Relaxed structures from a DFT study of As substituting for Si at the coincidence interface of tetragonal MoSi2(110) with N-terminated wurtzite AlN(000-1)

They can include metastable forms and reference structures, such as a clean host or a free molecule. Learned potentials proposed many of the starting structures, and made any amorphous part.

A slab (Al36AsMo27N36Si53, net moment 3.1 μB), relaxed in r2SCAN with the first 30 atoms held:
153
Lattice="9.0347 0 0 4.4959 7.8367 0 0 0 37.78" pbc="T T F"
N 1.298 1.207 13.974
N 8.833 3.816 14.021
N 7.306 6.453 14.024
N 4.281 1.218 14.091
N 7.326 1.229 14.098
N 2.79 3.796 14.084
N 5.795 3.817 14.109
N 4.314 6.432 14.093
N 10.301 6.428 14.138
Al 2.757 0.34 14.695
Al 8.858 0.356 14.735
Al 10.304 2.911 14.682
Al 5.811 0.359 14.801
Al 4.296 2.95 14.805
Al 7.338 2.995 14.759
Al 8.756 5.531 14.757
Al 5.85 5.563 14.759
Al 11.84 5.551 14.793
Si 12.154 7.495 17.202
Mo 0.936 0.997 17.265
Si 7.702 2.291 17.278
Si 9.954 3.616 17.256
Mo 7.682 4.904 17.3
Si 5.426 6.222 17.276
Si 9.951 6.218 17.268
Si 7.698 7.517 17.259
Mo 5.437 1.001 17.413
Si 3.211 2.314 17.371
Si 5.39 3.575 17.36
Mo 3.178 4.898 17.41
As 2.812 3.812 5.29
N 2.806 0.356 6.528
N 4.131 3.058 6.515
N 10.497 3.061 6.524
N 11.821 5.371 6.517
N 5.793 5.562 6.54
N 5.817 0.338 6.594
N 7.317 2.953 6.573
N 8.824 0.343 6.723
N 8.818 5.566 6.699
Al 1.366 1.246 7.029
Al 4.29 1.219 6.988
Al 5.804 3.836 6.985
Al 8.829 3.779 7.039
Al 4.299 6.365 7.04
Al 7.252 6.477 7.021
Al 7.272 1.25 7.091
Al 10.368 6.446 7.053
Al 2.807 3.833 7.59
N 1.292 1.242 8.989
N 4.316 1.248 8.984
N 7.322 1.21 9.031
N 5.778 3.812 8.983
N 8.847 3.819 8.993
N 4.266 6.421 8.997
N 7.312 6.431 8.997
N 10.346 6.42 9.003
N 2.803 3.831 9.34
Al 2.816 0.348 9.558
Al 5.806 0.342 9.599
Al 8.826 0.336 9.595
Al 7.306 2.964 9.577
Al 5.798 5.555 9.579
Al 8.819 5.568 9.6
Al 4.361 2.923 9.734
Al 10.281 2.931 9.72
Al 11.824 5.625 9.76
N 2.813 0.345 11.491
N 8.819 0.328 11.52
N 7.307 2.958 11.522
N 5.794 5.557 11.524
N 8.824 5.567 11.523
N 5.81 0.333 11.55
N 4.322 2.941 11.612
N 10.311 2.945 11.583
N 11.82 5.587 11.637
Al 1.297 1.191 12.098
Al 8.806 3.831 12.14
Al 7.307 6.441 12.107
Al 4.306 1.197 12.177
Al 7.32 1.216 12.155
Al 2.797 3.817 12.172
Al 5.818 3.828 12.183
Al 4.313 6.442 12.19
Al 10.299 6.444 12.221
Si 4.324 0.341 19.537
Si 8.852 0.349 19.48
Si 2.035 1.633 19.533
Si 6.562 1.638 19.538
Mo 8.826 2.95 19.544
Si 6.575 4.263 19.536
Si 11.087 4.261 19.535
Si 4.292 5.558 19.535
Si 8.803 5.553 19.5
Mo 6.557 6.869 19.543
Mo 4.305 2.948 19.615
Mo 11.078 6.871 19.569
Mo 0.924 0.99 21.812
Mo 5.444 0.991 21.831
Si 3.187 2.3 21.818
Si 7.712 2.303 21.801
Si 5.428 3.598 21.819
Si 9.937 3.595 21.798
Mo 3.173 4.909 21.824
Mo 7.693 4.91 21.817
Si 5.444 6.226 21.796
Si 9.957 6.223 21.794
Si 7.674 7.514 21.796
Si 12.19 7.516 21.79
Si 11.082 4.256 24.049
Si 4.29 5.556 24.046
Si 4.327 0.345 24.071
Si 8.843 0.349 24.059
Si 2.042 1.639 24.076
Si 6.557 1.637 24.076
Mo 8.827 2.942 24.084
Mo 4.305 2.956 24.088
Si 6.581 4.261 24.072
Si 8.803 5.553 24.069
Mo 6.558 6.879 24.075
Mo 11.073 6.862 24.077
Mo 5.449 0.989 26.326
Mo 3.163 4.902 26.313
Mo 7.69 4.91 26.333
Si 5.481 6.24 26.265
Si 9.932 6.222 26.326
Si 12.186 7.521 26.318
Mo 0.938 0.989 26.365
Si 3.205 2.294 26.358
Si 7.71 2.303 26.359
Si 5.443 3.593 26.361
Si 9.934 3.595 26.362
Si 7.691 7.515 26.387
Si 4.353 5.614 28.292
Si 8.741 0.4 28.594
Si 2.045 1.553 28.616
Si 6.509 1.659 28.592
Mo 4.301 2.951 28.579
Mo 8.842 2.999 28.612
Si 11.046 4.384 28.552
Mo 6.549 6.852 28.635
Mo 11.061 6.878 28.558
Si 4.367 0.323 28.686
Si 6.583 4.232 28.671
Si 8.761 5.555 28.665
Mo 2.484 3.111 30.556
Mo 4.125 5.333 30.557
Mo 0.62 0.915 30.746
Si 3.124 0.523 30.821
Si 10.641 5.57 30.926
Si 11.95 7.573 30.879
Si 9.131 3.589 31.03
Si 6.241 6.513 31.233

A slab (Al36Mo27N36Si54, net moment 6.1 μB), relaxed in r2SCAN with the first 30 atoms held:
153
Lattice="9.0347 0 0 4.4959 7.8367 0 0 0 37.78" pbc="T T F"
N 1.298 1.207 13.974
N 8.833 3.816 14.021
N 7.306 6.453 14.024
N 4.281 1.218 14.091
N 7.326 1.229 14.098
N 2.79 3.796 14.084
N 5.795 3.817 14.109
N 4.314 6.432 14.093
N 10.301 6.428 14.138
Al 2.757 0.34 14.695
Al 8.858 0.356 14.735
Al 10.304 2.911 14.682
Al 5.811 0.359 14.801
Al 4.296 2.95 14.805
Al 7.338 2.995 14.759
Al 8.756 5.531 14.757
Al 5.85 5.563 14.759
Al 11.84 5.551 14.793
Si 12.154 7.495 17.202
Mo 0.936 0.997 17.265
Si 7.702 2.291 17.278
Si 9.954 3.616 17.256
Mo 7.682 4.904 17.3
Si 5.426 6.222 17.276
Si 9.951 6.218 17.268
Si 7.698 7.517 17.259
Mo 5.437 1.001 17.413
Si 3.211 2.314 17.371
Si 5.39 3.575 17.36
Mo 3.178 4.898 17.41
N 2.804 0.339 6.504
N 7.312 2.949 6.503
N 11.822 5.565 6.5
N 5.815 0.337 6.748
N 4.3 2.952 6.748
N 5.798 5.563 6.75
N 8.823 0.338 6.755
N 10.325 2.952 6.755
N 8.813 5.564 6.752
Al 1.367 1.169 7.095
Al 4.24 1.17 7.099
Al 7.317 1.293 7.106
Al 5.878 3.781 7.101
Al 8.745 3.782 7.1
Al 2.797 3.909 7.103
Al 4.221 6.392 7.107
Al 10.39 6.395 7.108
Al 7.305 6.516 7.096
N 1.291 1.211 9.038
N 4.319 1.214 9.04
N 7.315 1.209 9.046
N 2.801 3.827 9.043
N 5.804 3.824 9.04
N 8.817 3.826 9.04
N 4.293 6.432 9.047
N 7.305 6.429 9.037
N 10.32 6.44 9.047
Al 2.809 0.339 9.615
Al 8.819 0.336 9.634
Al 4.304 2.952 9.643
Al 7.31 2.951 9.638
Al 10.328 2.956 9.621
Al 5.799 5.561 9.641
Al 8.816 5.567 9.637
Al 5.815 0.338 9.659
Al 11.822 5.565 9.657
N 2.812 0.34 11.521
N 8.813 0.332 11.546
N 10.33 2.957 11.526
N 8.819 5.568 11.546
N 5.814 0.336 11.583
N 4.303 2.951 11.559
N 7.306 2.951 11.554
N 5.797 5.557 11.556
N 11.819 5.565 11.58
Al 1.296 1.209 12.087
Al 8.822 3.825 12.13
Al 7.308 6.438 12.132
Al 4.303 1.213 12.171
Al 7.32 1.215 12.182
Al 2.796 3.818 12.167
Al 5.802 3.821 12.177
Al 4.298 6.434 12.18
Al 10.311 6.433 12.21
Si 4.324 0.342 19.537
Si 8.851 0.349 19.478
Si 2.034 1.634 19.531
Si 6.562 1.639 19.538
Mo 8.825 2.95 19.547
Si 6.575 4.263 19.535
Si 11.086 4.261 19.534
Si 4.291 5.557 19.534
Si 8.802 5.552 19.499
Mo 6.556 6.869 19.545
Mo 4.304 2.948 19.616
Mo 11.077 6.871 19.57
Mo 0.924 0.989 21.815
Mo 5.444 0.991 21.833
Si 3.187 2.3 21.817
Si 7.711 2.303 21.803
Si 5.427 3.598 21.819
Si 9.934 3.595 21.798
Mo 3.17 4.908 21.826
Mo 7.691 4.911 21.822
Si 5.441 6.225 21.792
Si 9.956 6.223 21.794
Si 7.675 7.515 21.793
Si 12.189 7.516 21.787
Si 11.077 4.252 24.048
Si 4.287 5.553 24.042
Si 4.328 0.347 24.067
Si 8.842 0.352 24.054
Si 2.04 1.642 24.074
Si 6.559 1.639 24.081
Mo 8.823 2.943 24.09
Mo 4.305 2.954 24.091
Si 6.578 4.258 24.072
Si 8.8 5.549 24.073
Mo 6.56 6.878 24.077
Mo 11.072 6.863 24.077
Si 5.483 6.237 26.248
Mo 5.453 0.992 26.336
Mo 3.151 4.892 26.302
Si 9.945 6.222 26.306
Si 12.193 7.525 26.309
Mo 0.928 1.006 26.367
Si 3.198 2.291 26.356
Si 7.709 2.313 26.389
Si 5.435 3.59 26.371
Si 9.923 3.587 26.385
Mo 7.694 4.896 26.359
Si 7.694 7.522 26.366
Si 4.344 5.625 28.247
Mo 11.095 6.882 28.535
Si 8.764 0.382 28.587
Si 2.036 1.55 28.62
Si 6.513 1.653 28.618
Mo 4.286 2.93 28.581
Si 11.054 4.373 28.566
Si 8.804 5.601 28.584
Mo 6.54 6.858 28.553
Si 4.386 0.301 28.663
Mo 8.826 3.005 28.737
Si 6.499 4.223 28.755
Mo 4.164 5.254 30.506
Mo 2.438 3.088 30.562
Si 3.192 0.536 30.73
Mo 0.702 0.577 30.774
Si 8.382 4.913 30.91
Si 10.672 5.567 30.865
Si 11.961 7.484 30.899
Si 6.418 6.173 31.114
Si 9.096 2.806 31.374

A slab (Al36AsMo27N36Si53, net moment 6.1 μB), relaxed in r2SCAN with the first 30 atoms held:
153
Lattice="9.0347 0 0 4.4959 7.8367 0 0 0 37.78" pbc="T T F"
N 1.298 1.207 13.974
N 8.833 3.816 14.021
N 7.306 6.453 14.024
N 4.281 1.218 14.091
N 7.326 1.229 14.098
N 2.79 3.796 14.084
N 5.795 3.817 14.109
N 4.314 6.432 14.093
N 10.301 6.428 14.138
Al 2.757 0.34 14.695
Al 8.858 0.356 14.735
Al 10.304 2.911 14.682
Al 5.811 0.359 14.801
Al 4.296 2.95 14.805
Al 7.338 2.995 14.759
Al 8.756 5.531 14.757
Al 5.85 5.563 14.759
Al 11.84 5.551 14.793
Si 12.154 7.495 17.202
Mo 0.936 0.997 17.265
Si 7.702 2.291 17.278
Si 9.954 3.616 17.256
Mo 7.682 4.904 17.3
Si 5.426 6.222 17.276
Si 9.951 6.218 17.268
Si 7.698 7.517 17.259
Mo 5.437 1.001 17.413
Si 3.211 2.314 17.371
Si 5.39 3.575 17.36
Mo 3.178 4.898 17.41
N 5.815 0.337 6.5
N 10.325 2.952 6.505
N 5.798 5.564 6.503
N 4.301 2.95 6.748
N 7.311 2.95 6.75
N 11.822 5.565 6.749
N 2.804 0.339 6.754
N 8.824 0.337 6.755
N 8.813 5.565 6.752
Al 4.383 1.169 7.102
Al 7.246 1.169 7.107
Al 1.295 1.293 7.095
Al 2.726 3.784 7.099
Al 8.888 3.782 7.097
Al 5.806 3.906 7.101
Al 4.364 6.392 7.106
Al 7.234 6.392 7.099
Al 10.318 6.52 7.108
N 1.294 1.206 9.038
N 4.314 1.214 9.042
N 7.317 1.212 9.047
N 2.803 3.83 9.04
N 5.807 3.82 9.04
N 8.812 3.826 9.038
N 4.29 6.432 9.046
N 7.308 6.433 9.039
N 10.322 6.437 9.047
Al 2.809 0.339 9.621
Al 8.819 0.335 9.634
Al 4.303 2.952 9.643
Al 7.31 2.951 9.641
Al 10.327 2.956 9.615
Al 5.799 5.561 9.637
Al 8.817 5.567 9.637
Al 5.815 0.338 9.658
Al 11.822 5.565 9.658
N 2.812 0.34 11.526
N 8.813 0.332 11.546
N 10.33 2.957 11.522
N 8.819 5.568 11.546
N 5.814 0.336 11.581
N 4.303 2.951 11.559
N 7.306 2.951 11.557
N 5.797 5.557 11.554
N 11.819 5.565 11.582
Al 1.296 1.209 12.087
Al 8.822 3.825 12.129
Al 7.309 6.438 12.132
Al 4.303 1.213 12.171
Al 7.32 1.215 12.183
Al 2.796 3.818 12.166
Al 5.803 3.821 12.177
Al 4.298 6.434 12.18
Al 10.311 6.432 12.21
Si 4.323 0.34 19.538
Si 8.851 0.348 19.479
Si 2.034 1.633 19.532
Si 6.561 1.638 19.539
Mo 8.826 2.95 19.544
Si 6.575 4.263 19.535
Si 11.087 4.262 19.536
Si 4.292 5.558 19.536
Si 8.803 5.553 19.501
Mo 6.556 6.869 19.544
Mo 4.304 2.948 19.614
Mo 11.077 6.871 19.569
Mo 0.922 0.989 21.811
Mo 5.442 0.99 21.832
Si 3.186 2.299 21.81
Si 7.71 2.301 21.796
Si 5.43 3.6 21.814
Si 9.939 3.597 21.798
Mo 3.174 4.911 21.829
Mo 7.695 4.91 21.818
Si 5.443 6.226 21.8
Si 9.958 6.223 21.796
Si 7.672 7.512 21.804
Si 12.188 7.515 21.793
Si 4.326 0.342 24.08
Si 8.839 0.338 24.062
Si 2.039 1.631 24.056
Si 6.557 1.634 24.072
Mo 8.828 2.944 24.078
Mo 4.309 2.953 24.076
Si 6.585 4.269 24.066
Si 11.089 4.264 24.057
Si 4.293 5.562 24.064
Si 8.809 5.561 24.075
Mo 6.556 6.873 24.084
Mo 11.072 6.867 24.084
Mo 0.917 0.972 26.343
Si 3.185 2.295 26.296
Si 7.699 2.3 26.332
Si 5.445 3.609 26.296
Si 9.938 3.588 26.315
Mo 3.178 4.913 26.333
Mo 7.694 4.918 26.337
Si 12.187 7.519 26.342
Mo 5.442 0.985 26.351
Si 5.451 6.213 26.354
Si 9.954 6.228 26.37
Si 7.672 7.51 26.394
Si 2.099 1.628 28.517
Mo 4.287 2.962 28.481
Mo 8.838 2.978 28.532
Si 11.021 4.295 28.511
Si 8.85 0.42 28.599
Si 6.51 1.725 28.617
Si 6.619 4.214 28.61
Si 4.324 5.451 28.556
Mo 11.081 6.872 28.599
Si 4.368 0.271 28.726
Si 8.803 5.58 28.667
Mo 6.526 6.836 28.655
Si 3.622 1.555 30.621
Mo 3.262 4.017 30.629
Mo 4.084 6.758 30.608
Mo 1.106 1.391 30.722
Si 7.634 1.365 30.655
Si 9.78 3.88 30.766
Si 5.814 4.901 30.791
As 10.673 6.193 31.17
Si 6.61 7.048 31.254

A slab (Al36AsMo27N36Si53, net moment 6.1 μB), relaxed in r2SCAN with the first 30 atoms held:
153
Lattice="9.0347 0 0 4.4959 7.8367 0 0 0 37.78" pbc="T T F"
N 1.298 1.207 13.974
N 8.833 3.816 14.021
N 7.306 6.453 14.024
N 4.281 1.218 14.091
N 7.326 1.229 14.098
N 2.79 3.796 14.084
N 5.795 3.817 14.109
N 4.314 6.432 14.093
N 10.301 6.428 14.138
Al 2.757 0.34 14.695
Al 8.858 0.356 14.735
Al 10.304 2.911 14.682
Al 5.811 0.359 14.801
Al 4.296 2.95 14.805
Al 7.338 2.995 14.759
Al 8.756 5.531 14.757
Al 5.85 5.563 14.759
Al 11.84 5.551 14.793
Si 12.154 7.495 17.202
Mo 0.936 0.997 17.265
Si 7.702 2.291 17.278
Si 9.954 3.616 17.256
Mo 7.682 4.904 17.3
Si 5.426 6.222 17.276
Si 9.951 6.218 17.268
Si 7.698 7.517 17.259
Mo 5.437 1.001 17.413
Si 3.211 2.314 17.371
Si 5.39 3.575 17.36
Mo 3.178 4.898 17.41
N 5.815 0.337 6.5
N 10.325 2.952 6.506
N 5.798 5.563 6.503
N 4.301 2.95 6.749
N 7.311 2.95 6.75
N 11.822 5.565 6.749
N 2.804 0.339 6.754
N 8.824 0.337 6.755
N 8.813 5.565 6.752
Al 4.383 1.169 7.102
Al 7.246 1.169 7.107
Al 1.295 1.293 7.096
Al 2.726 3.784 7.099
Al 8.888 3.782 7.097
Al 5.806 3.906 7.101
Al 4.364 6.392 7.106
Al 7.234 6.392 7.099
Al 10.318 6.519 7.108
N 1.294 1.206 9.038
N 4.314 1.214 9.042
N 7.317 1.212 9.047
N 2.803 3.83 9.041
N 5.807 3.82 9.04
N 8.812 3.826 9.039
N 4.29 6.432 9.046
N 7.308 6.433 9.039
N 10.322 6.437 9.047
Al 2.809 0.339 9.622
Al 8.82 0.335 9.634
Al 4.303 2.952 9.643
Al 7.31 2.951 9.641
Al 10.327 2.956 9.615
Al 5.799 5.561 9.637
Al 8.817 5.567 9.637
Al 5.815 0.338 9.658
Al 11.822 5.565 9.658
N 2.812 0.34 11.526
N 8.813 0.332 11.546
N 10.33 2.957 11.522
N 8.819 5.568 11.546
N 5.814 0.336 11.581
N 4.303 2.951 11.559
N 7.306 2.951 11.557
N 5.797 5.557 11.554
N 11.819 5.565 11.582
Al 1.296 1.209 12.087
Al 8.822 3.825 12.13
Al 7.309 6.438 12.132
Al 4.303 1.213 12.172
Al 7.32 1.215 12.183
Al 2.796 3.818 12.166
Al 5.803 3.821 12.177
Al 4.298 6.434 12.18
Al 10.311 6.432 12.21
Si 4.324 0.34 19.538
Si 8.852 0.348 19.478
Si 2.035 1.632 19.532
Si 6.562 1.637 19.538
Mo 8.827 2.949 19.545
Si 6.576 4.263 19.535
Si 11.088 4.261 19.536
Si 4.292 5.557 19.536
Si 8.803 5.552 19.501
Mo 6.557 6.868 19.545
Mo 4.305 2.947 19.615
Mo 11.078 6.87 19.569
Mo 0.924 0.988 21.812
Mo 5.444 0.989 21.832
Si 3.188 2.299 21.812
Si 7.712 2.301 21.796
Si 5.431 3.599 21.816
Si 9.94 3.596 21.798
Mo 3.176 4.91 21.829
Mo 7.696 4.909 21.819
Si 5.444 6.224 21.8
Si 9.959 6.221 21.794
Si 7.673 7.511 21.803
Si 12.19 7.514 21.791
Si 4.327 0.341 24.079
Si 8.843 0.337 24.057
Si 2.042 1.631 24.058
Si 6.559 1.633 24.069
Mo 8.831 2.942 24.08
Mo 4.31 2.953 24.08
Si 6.586 4.266 24.071
Si 11.091 4.262 24.058
Si 4.294 5.558 24.067
Si 8.811 5.558 24.068
Mo 6.557 6.87 24.085
Mo 11.074 6.863 24.083
Mo 0.928 0.97 26.342
Mo 5.439 0.991 26.344
Si 3.186 2.295 26.305
Si 7.706 2.295 26.326
Si 5.445 3.604 26.307
Si 9.942 3.59 26.327
Mo 3.182 4.904 26.345
Mo 7.693 4.913 26.336
Si 12.196 7.518 26.322
Si 5.457 6.213 26.355
Si 9.946 6.218 26.353
Si 7.674 7.504 26.392
Si 2.084 1.63 28.534
Mo 4.284 2.964 28.53
Mo 8.85 2.954 28.533
Si 4.324 5.465 28.547
Mo 11.079 6.897 28.528
Si 8.839 0.391 28.584
Si 6.511 1.722 28.611
Si 6.65 4.207 28.593
Si 11.011 4.322 28.564
Si 4.38 0.255 28.673
Si 8.821 5.567 28.721
Mo 6.556 6.823 28.663
Si 3.619 1.381 30.621
Mo 4.069 6.724 30.615
Si 7.545 1.214 30.662
Mo 1.056 1.305 30.723
Mo 3.261 3.81 30.686
Si 5.636 4.721 30.72
Si 9.704 3.759 30.827
Si 10.782 5.889 30.834
As 6.61 6.847 31.355

A slab (Al36AsMo27N36Si53, net moment 6.1 μB), relaxed in r2SCAN with the first 30 atoms held:
153
Lattice="9.0347 0 0 4.4959 7.8367 0 0 0 37.78" pbc="T T F"
N 1.298 1.207 13.974
N 8.833 3.816 14.021
N 7.306 6.453 14.024
N 4.281 1.218 14.091
N 7.326 1.229 14.098
N 2.79 3.796 14.084
N 5.795 3.817 14.109
N 4.314 6.432 14.093
N 10.301 6.428 14.138
Al 2.757 0.34 14.695
Al 8.858 0.356 14.735
Al 10.304 2.911 14.682
Al 5.811 0.359 14.801
Al 4.296 2.95 14.805
Al 7.338 2.995 14.759
Al 8.756 5.531 14.757
Al 5.85 5.563 14.759
Al 11.84 5.551 14.793
Si 12.154 7.495 17.202
Mo 0.936 0.997 17.265
Si 7.702 2.291 17.278
Si 9.954 3.616 17.256
Mo 7.682 4.904 17.3
Si 5.426 6.222 17.276
Si 9.951 6.218 17.268
Si 7.698 7.517 17.259
Mo 5.437 1.001 17.413
Si 3.211 2.314 17.371
Si 5.39 3.575 17.36
Mo 3.178 4.898 17.41
N 5.815 0.337 6.5
N 10.325 2.952 6.505
N 5.798 5.564 6.502
N 4.301 2.95 6.749
N 7.311 2.95 6.75
N 11.822 5.565 6.749
N 2.804 0.339 6.754
N 8.824 0.337 6.755
N 8.813 5.565 6.752
Al 4.383 1.169 7.102
Al 7.246 1.169 7.107
Al 1.295 1.293 7.095
Al 2.726 3.784 7.099
Al 8.888 3.782 7.097
Al 5.806 3.906 7.101
Al 4.364 6.392 7.106
Al 7.234 6.392 7.099
Al 10.318 6.519 7.108
N 1.294 1.206 9.038
N 4.314 1.214 9.042
N 7.317 1.212 9.047
N 2.803 3.83 9.041
N 5.807 3.82 9.04
N 8.812 3.826 9.039
N 4.29 6.433 9.046
N 7.308 6.433 9.039
N 10.322 6.437 9.047
Al 2.809 0.339 9.621
Al 8.82 0.335 9.634
Al 4.304 2.952 9.643
Al 7.31 2.951 9.641
Al 10.327 2.956 9.615
Al 5.799 5.561 9.637
Al 8.817 5.567 9.637
Al 5.815 0.338 9.658
Al 11.822 5.565 9.658
N 2.812 0.34 11.526
N 8.813 0.332 11.546
N 10.33 2.957 11.522
N 8.819 5.568 11.546
N 5.814 0.336 11.581
N 4.303 2.951 11.559
N 7.306 2.951 11.557
N 5.797 5.557 11.553
N 11.819 5.565 11.582
Al 1.296 1.209 12.087
Al 8.822 3.825 12.13
Al 7.309 6.438 12.132
Al 4.303 1.213 12.171
Al 7.32 1.215 12.183
Al 2.796 3.818 12.166
Al 5.803 3.821 12.177
Al 4.298 6.434 12.18
Al 10.311 6.432 12.21
Si 4.323 0.34 19.538
Si 8.851 0.348 19.479
Si 2.035 1.633 19.533
Si 6.562 1.638 19.538
Mo 8.826 2.95 19.544
Si 6.575 4.263 19.536
Si 11.087 4.262 19.537
Si 4.292 5.558 19.536
Si 8.803 5.553 19.501
Mo 6.556 6.869 19.544
Mo 4.305 2.947 19.615
Mo 11.078 6.871 19.569
Mo 0.923 0.989 21.811
Mo 5.443 0.99 21.831
Si 3.187 2.3 21.813
Si 7.711 2.302 21.799
Si 5.43 3.6 21.817
Si 9.938 3.597 21.8
Mo 3.174 4.91 21.827
Mo 7.694 4.911 21.818
Si 5.442 6.225 21.799
Si 9.957 6.221 21.796
Si 7.672 7.511 21.802
Si 12.19 7.515 21.791
Si 4.325 0.342 24.068
Si 8.84 0.342 24.061
Si 2.039 1.635 24.059
Si 6.56 1.637 24.071
Mo 8.83 2.94 24.081
Mo 4.306 2.959 24.081
Si 6.58 4.265 24.07
Si 11.089 4.262 24.057
Si 4.293 5.56 24.061
Si 8.803 5.554 24.081
Mo 6.552 6.876 24.083
Mo 11.075 6.86 24.077
Mo 5.446 0.985 26.316
Si 3.186 2.293 26.301
Si 5.457 3.6 26.341
Si 9.927 3.592 26.334
Mo 3.18 4.914 26.346
Mo 7.697 4.914 26.324
Si 5.46 6.223 26.348
Si 9.935 6.229 26.332
Si 12.191 7.52 26.325
Mo 0.923 0.992 26.355
Si 7.707 2.306 26.353
Si 7.674 7.514 26.367
Mo 4.284 2.913 28.494
Si 10.988 4.391 28.476
Si 4.41 5.449 28.506
Mo 11.047 6.899 28.547
Si 4.356 0.281 28.614
Si 8.818 0.337 28.583
Si 2.066 1.631 28.557
Si 6.496 1.73 28.568
Mo 8.839 2.98 28.612
Mo 6.562 6.876 28.641
Si 8.759 5.579 28.655
Si 6.625 4.234 28.838
Mo 2.689 3.349 30.549
Si 7.344 0.878 30.604
Mo 3.986 6.48 30.641
Si 3.341 0.801 30.721
Mo 0.837 1.231 30.728
Si 5.038 4.159 30.665
Si 10.682 5.64 30.762
As 9.096 3.711 31.169
Si 6.376 6.787 31.236

A slab (Al36AsMo27N36Si53, net moment 6.1 μB), relaxed in r2SCAN with the first 30 atoms held:
153
Lattice="9.0347 0 0 4.4959 7.8367 0 0 0 37.78" pbc="T T F"
N 1.298 1.207 13.974
N 8.833 3.816 14.021
N 7.306 6.453 14.024
N 4.281 1.218 14.091
N 7.326 1.229 14.098
N 2.79 3.796 14.084
N 5.795 3.817 14.109
N 4.314 6.432 14.093
N 10.301 6.428 14.138
Al 2.757 0.34 14.695
Al 8.858 0.356 14.735
Al 10.304 2.911 14.682
Al 5.811 0.359 14.801
Al 4.296 2.95 14.805
Al 7.338 2.995 14.759
Al 8.756 5.531 14.757
Al 5.85 5.563 14.759
Al 11.84 5.551 14.793
Si 12.154 7.495 17.202
Mo 0.936 0.997 17.265
Si 7.702 2.291 17.278
Si 9.954 3.616 17.256
Mo 7.682 4.904 17.3
Si 5.426 6.222 17.276
Si 9.951 6.218 17.268
Si 7.698 7.517 17.259
Mo 5.437 1.001 17.413
Si 3.211 2.314 17.371
Si 5.39 3.575 17.36
Mo 3.178 4.898 17.41
N 5.815 0.337 6.499
N 10.325 2.952 6.505
N 5.798 5.563 6.502
N 4.301 2.95 6.749
N 11.822 5.565 6.749
N 2.804 0.339 6.754
N 8.824 0.337 6.755
N 7.311 2.95 6.75
N 8.813 5.565 6.752
Al 4.383 1.169 7.102
Al 7.246 1.169 7.107
Al 1.295 1.293 7.095
Al 2.726 3.784 7.1
Al 8.888 3.782 7.097
Al 5.806 3.906 7.101
Al 4.364 6.392 7.106
Al 7.233 6.392 7.099
Al 10.318 6.52 7.108
N 1.294 1.206 9.038
N 4.314 1.214 9.042
N 7.317 1.212 9.047
N 2.803 3.83 9.041
N 5.807 3.82 9.04
N 8.812 3.826 9.038
N 4.29 6.432 9.046
N 7.308 6.433 9.039
N 10.322 6.437 9.048
Al 2.809 0.339 9.621
Al 8.819 0.335 9.634
Al 4.303 2.952 9.643
Al 7.31 2.951 9.641
Al 10.327 2.956 9.615
Al 5.799 5.561 9.637
Al 8.817 5.567 9.637
Al 5.815 0.338 9.658
Al 11.822 5.565 9.658
N 2.812 0.34 11.526
N 8.813 0.332 11.546
N 10.33 2.957 11.522
N 8.819 5.568 11.546
N 5.814 0.336 11.581
N 4.303 2.951 11.559
N 7.306 2.951 11.557
N 5.797 5.557 11.554
N 11.819 5.565 11.582
Al 1.296 1.209 12.087
Al 8.822 3.825 12.129
Al 7.309 6.438 12.132
Al 4.303 1.213 12.171
Al 7.32 1.215 12.183
Al 2.796 3.818 12.166
Al 5.803 3.821 12.177
Al 4.298 6.434 12.18
Al 10.311 6.432 12.21
Si 4.323 0.341 19.538
Si 8.851 0.349 19.478
Si 2.035 1.633 19.532
Si 6.562 1.638 19.539
Mo 8.826 2.95 19.544
Si 6.575 4.264 19.535
Si 11.087 4.262 19.536
Si 4.292 5.558 19.536
Si 8.802 5.553 19.501
Mo 6.556 6.869 19.545
Mo 4.305 2.948 19.615
Mo 11.077 6.871 19.569
Mo 0.923 0.991 21.811
Mo 5.442 0.991 21.832
Si 3.187 2.301 21.811
Si 7.71 2.303 21.794
Si 5.43 3.601 21.817
Si 9.939 3.599 21.798
Mo 3.175 4.913 21.829
Mo 7.694 4.911 21.819
Si 5.443 6.226 21.8
Si 9.957 6.224 21.794
Si 7.672 7.513 21.805
Si 12.189 7.515 21.791
Si 4.326 0.344 24.084
Si 8.842 0.34 24.054
Si 2.041 1.634 24.055
Si 6.556 1.637 24.065
Mo 8.829 2.946 24.079
Mo 4.308 2.959 24.079
Si 6.583 4.27 24.073
Si 11.09 4.266 24.057
Si 4.293 5.562 24.07
Si 8.807 5.561 24.07
Mo 6.555 6.873 24.086
Mo 11.073 6.865 24.083
Mo 0.925 0.977 26.334
Mo 5.435 0.997 26.337
Si 3.188 2.298 26.302
Si 7.695 2.3 26.324
Si 5.444 3.604 26.312
Si 9.941 3.601 26.318
Mo 7.688 4.919 26.341
Si 12.19 7.523 26.311
Mo 3.185 4.91 26.355
Si 5.454 6.22 26.366
Si 9.941 6.226 26.358
Si 7.672 7.509 26.388
Si 2.063 1.646 28.517
Mo 4.277 2.933 28.546
Mo 8.852 2.965 28.504
Mo 11.08 6.917 28.537
Si 8.807 0.436 28.559
Si 6.639 4.193 28.622
Si 11.024 4.32 28.566
Si 4.342 5.455 28.561
Si 4.381 0.271 28.663
Si 6.537 1.702 28.674
Si 8.801 5.574 28.719
Mo 6.55 6.839 28.676
Mo 4.049 6.791 30.571
Si 3.496 1.194 30.686
Mo 0.886 1.366 30.672
Mo 3.294 3.732 30.668
Si 9.677 3.801 30.814
Si 5.731 4.881 30.788
Si 10.818 5.822 30.781
As 7.382 1.151 31.028
Si 6.562 7.041 31.312
